compound  space group  theory  lightness in the CIE L*a*b* color space  a*  b* value  C* (CIELAB color)
CaGdNi2P2  P63/mmc  r2SCAN  74  -4  10  11